InAuCo [#74] was studied in PBEsol+DMFT, where its highest long-lived on-site d-electron moment in the paramagnetic (PM) phase equals 0.578 Bohr magnetons, its max. d-shell μ_inst equals 1.488 Bohr magnetons and its quasiparticle mass renormalisation equals 1.952.

PtZnTi₄ [#65] was studied in PBEsol+DMFT, where its highest long-lived on-site d-electron moment in the paramagnetic (PM) phase equals 0.119 Bohr magnetons, its max. d-shell μ_inst equals 1.663 Bohr magnetons and its quasiparticle mass renormalisation equals 1.152.

PdZr₂Hf [#123] was studied in PBEsol+DMFT, where its highest long-lived on-site d-electron moment in the paramagnetic (PM) phase equals 0.000 Bohr magnetons, its max. d-shell μ_inst equals 0.780 Bohr magnetons and its quasiparticle mass renormalisation equals 1.003.

molybdenum mononitride (MoN) [#194] was studied in PBEsol+DMFT, where its highest long-lived on-site d-electron moment in the paramagnetic (PM) phase equals 0.078 Bohr magnetons, its max. d-shell μ_inst equals 1.668 Bohr magnetons and its quasiparticle mass renormalisation equals 1.111.

Within PBEsol+DMFT, ordered Hf₀.₅Zr₀.₅TiAs [#107] (at 2.5 GPa) is found to have a highest long-lived on-site d-electron moment in the paramagnetic (PM) phase of 0.197 Bohr magnetons, a max. d-shell μ_inst of 1.640 Bohr magnetons and a quasiparticle mass renormalisation of 1.188.

Within PBEsol+DMFT, Co₃Pd₂ [#139] is found to have a highest long-lived on-site d-electron moment in the paramagnetic (PM) phase of 1.334 Bohr magnetons, a max. d-shell μ_inst of 1.797 Bohr magnetons and a quasiparticle mass renormalisation of 3.355.

Within PBEsol+DMFT, CV₂ [#164] is found to have a highest long-lived on-site d-electron moment in the paramagnetic (PM) phase of 0.111 Bohr magnetons, a max. d-shell μ_inst of 1.770 Bohr magnetons and a quasiparticle mass renormalisation of 1.213.

Within PBEsol+DMFT, Rh₂LaB₂O [#139] (+1.5% shear, axes [110] and [001]) is found to have a highest long-lived on-site d-electron moment in the paramagnetic (PM) phase of 0.000 Bohr magnetons, a max. d-shell μ_inst of 1.242 Bohr magnetons and a quasiparticle mass renormalisation of 1.026.

Within PBEsol+DMFT, Zr₂TiN [#71] is found to have a highest long-lived on-site d-electron moment in the paramagnetic (PM) phase of 0.149 Bohr magnetons, a max. d-shell μ_inst of 1.551 Bohr magnetons and a quasiparticle mass renormalisation of 1.084.

Within PBEsol+DMFT, NiMoCoAl [#47] is found to have a highest long-lived on-site d-electron moment in the paramagnetic (PM) phase of 0.517 Bohr magnetons, a max. d-shell μ_inst of 1.783 Bohr magnetons and a quasiparticle mass renormalisation of 1.575.

Cu₃Ti₂Ca [#123] (lattice fixed to that of CaTi₂Ir₃) was studied in PBEsol+DMFT, where its highest long-lived on-site d-electron moment in the paramagnetic (PM) phase equals 0.472 Bohr magnetons, its max. d-shell μ_inst equals 1.726 Bohr magnetons and its quasiparticle mass renormalisation equals 1.397.

Within PBEsol+DMFT, CrMo₃Hf₂ [#166] is found to have a highest long-lived on-site d-electron moment in the paramagnetic (PM) phase of 0.234 Bohr magnetons, a max. d-shell μ_inst of 2.064 Bohr magnetons and a quasiparticle mass renormalisation of 1.141.

PdNiPt₈ [#83] (under biaxial strain of -1.6% in the (001) plane) was studied in PBEsol+DMFT, where its highest long-lived on-site d-electron moment in the paramagnetic (PM) phase equals 0.509 Bohr magnetons, its max. d-shell μ_inst equals 1.056 Bohr magnetons and its quasiparticle mass renormalisation equals 1.207.

2H-molybdenum ditelluride was studied in PBEsol+DMFT, where its highest long-lived on-site d-electron moment in the paramagnetic (PM) phase equals 0.018 Bohr magnetons and its max. d-shell μ_inst equals 1.786 Bohr magnetons.

Pd₅FeRu₂ [#139] was studied in PBEsol+DMFT (remark: not the ground state), where its highest long-lived on-site d-electron moment in the paramagnetic (PM) phase equals 2.893 Bohr magnetons and its max. d-shell μ_inst equals 3.014 Bohr magnetons.

Within PBEsol+DMFT, FeVSb [#194] (uniaxial strain ε = +3% along [11̄00]) is found to have a highest long-lived on-site d-electron moment in the paramagnetic (PM) phase of 0.650 Bohr magnetons, a max. d-shell μ_inst of 2.022 Bohr magnetons and a quasiparticle mass renormalisation of 1.700.

CoNiS₂ [#115] (uniaxial strain ε = +0.5% along [100]) was studied in PBEsol+DMFT, where its highest long-lived on-site d-electron moment in the paramagnetic (PM) phase equals 0.508 Bohr magnetons, its max. d-shell μ_inst equals 1.615 Bohr magnetons and its quasiparticle mass renormalisation equals 1.526.

Within PBEsol+DMFT, CuAgMnSnSe4 [I-4] is found to have a highest long-lived on-site d-electron moment in the paramagnetic (PM) phase of 4.512 Bohr magnetons and a max. d-shell μ_inst of 4.555 Bohr magnetons.

Within PBEsol+DMFT, NbAu4 [I4/m] is found to have a highest long-lived on-site d-electron moment in the paramagnetic (PM) phase of 0.473 Bohr magnetons, a max. d-shell μ_inst of 1.846 Bohr magnetons and a quasiparticle mass renormalisation of 1.244.

Within PBEsol+DMFT, Au₃Pd [#139] is found to have a highest long-lived on-site d-electron moment in the paramagnetic (PM) phase of 0.011 Bohr magnetons, a max. d-shell μ_inst of 0.623 Bohr magnetons and a quasiparticle mass renormalisation of 1.013.

Within PBEsol+DMFT, Ti₂ZrS₅Se [#8] (lattice fixed to that of ZrSn₂S₅Se) is found to have a highest long-lived on-site d-electron moment in the paramagnetic (PM) phase of 0.042 Bohr magnetons and a max. d-shell μ_inst of 1.416 Bohr magnetons.

Within PBEsol+DMFT, NiTaAs [#189] is found to have a highest long-lived on-site d-electron moment in the paramagnetic (PM) phase of 0.042 Bohr magnetons, a max. d-shell μ_inst of 0.981 Bohr magnetons and a quasiparticle mass renormalisation of 1.075.

Within PBEsol+DMFT, PdGeS₄ [#2] is found to have a highest long-lived on-site d-electron moment in the paramagnetic (PM) phase of 0.000 Bohr magnetons and a max. d-shell μ_inst of 0.996 Bohr magnetons.

Within PBEsol+DMFT, TiScB₄ [#191] (1:1 superlattice) is found to have a highest long-lived on-site d-electron moment in the paramagnetic (PM) phase of 0.037 Bohr magnetons, a max. d-shell μ_inst of 1.539 Bohr magnetons and a quasiparticle mass renormalisation of 1.044.